DFT (r2SCAN) gives interstitial-C-containing asymmetric Σ27 GB in bcc Mo, planes (1 -4 1)/(-11 -4 5), misorientation angle 35.4° (site ranked 64 of 67 by stability with a machine-learned interatomic potential (1 = most stable), 0.79 solute atoms/nm²) a shortest C-Mo distance of 2.00 Å, a Bader charge of the C solute of -1.47 e and a Voronoi volume of the C solute of 9.7 Å³.